Simulation summary

Ti5Co6Ni (Immm), at 1.5 GPa | DFT-LDA | density of states within about 0.4 eV of the Fermi level 0.816 states/eV per atom
cubic antiperovskite Ca3GeO (Pm-3m), +3% biaxial strain in the (001) plane, other dimensions held | PET-OMAD-S (machine-learned potential) | energy relative to the unstrained cell 16.32 meV/atom | mean in-plane stress, positive in tension 3.967 GPa
EuSe₂ (P4/nmm, no. 129) | OFR2 (remark: doubtful: it includes the strain energy of another functional's geometry) | formation energy -1.6 eV/atom
ordered Ta₀.₇₅Nb₀.₂₅ (Cmcm, no. 63), sheared by +1.12% between the [001] and [100] axes | r²SCAN | mean distance to the nearest neighbour 2.838 Å | shortest distance from Ta to its first shell of neighbours 2.834 Å | longest distance from Ta to its first shell of neighbours 2.890 Å
Na₃InCl₆ (R3, no. 146), at 4 gigapascals | r2SCAN+SOC | calculated smallest direct gap 4.615 eV
Pb₂LaTaO₆ (C2/m, no. 12) | r²SCAN | formation energy -2.6 eV/atom
Cd3Be2Se4Te (R3m) | PET-OMAD-S+D3(BJ) (machine-learned potential) (remark: without LO-TO splitting) | highest zone-center phonon frequency 532 cm-1
Y₃FeInS₇ (P6₃, no. 173) | GGA-PBEsol | formation energy -1.5 eV/atom
Ru₇Pt (Fmm2, no. 42) | PET-MAD-S 1.6 (machine-learned potential) | lowest optical phonon at the zone centre (negative if imaginary) 94.76 cm⁻¹
Pb2H4O2SSe (Pc) | r²SCAN | hole mass (harmonic mean over directions) 0.729 m_e
MoGe₂ (P6₂22, no. 180), -1.5% biaxial strain parallel to (0001) | r2SCAN+D3(BJ)-ATM | energy relative to the unstrained cell 7.210 meV/atom | mean in-plane stress, positive in tension -5.347 GPa
N (P63/mmc) | r2SCAN+D3(BJ) | energy relative to the R-3c structure 8.49 meV/atom